Calculated properties

PBEsol run on (-111) facet of monoclinic HfO2 hydroxylated to 2.3 terminal and 2.3 bridging OH sites per nm², band of the Hf-O stretch of O bonded to three Hf and Si (mixed with the skeletal bend at Si bonded to two Cl, two O and Si; one mode per cell) at the reacting site after the step O-H* + Si2Cl6 → O-Si(SiCl3)Cl2* + HCl (SiCl3 = trichlorosilyl), 1.3 nm² per periodic cell (remark: not checked against measurements; the product may have lower forms; less sure, as it couples to atoms that were held) finished: IR intensity per cell from the dynamic dipole normal to the surface = 1.2 km/mol